Ti2AlC(0001) [P6_3/mmc] covered by ZrRh3(111) [Pm-3m]; r2SCAN+rVV10; interfacial work of separation 5.32 J/m2; smallest cross-interface atomic separation 2.54 Å; contact potential difference (CPD) -0.17 eV
BeO(10-10) [P6_3mc] covered by Pb2O3(10-1) [P2_1/c]; r2SCAN+rVV10; interfacial work of separation 1.03 J/m2; smallest cross-interface atomic separation 1.63 Å; interface dipole Δ -0.11 eV
CaSe(100) [Fm-3m] covered by HfO2(111) [Fm-3m]; r2SCAN+rVV10; interfacial work of separation 0.69 J/m2; smallest cross-interface atomic separation 2.25 Å; interface dipole Δ 0.38 eV
ZrN(001) with a Cu(001) overlayer; r2SCAN+rVV10; interfacial work of separation 2.37 J/m2; adhesion work (no more than twice the surface energy of the metal) 2.37 J/m2; wetting angle θ 80 degrees; interfacial distance 2.34 Å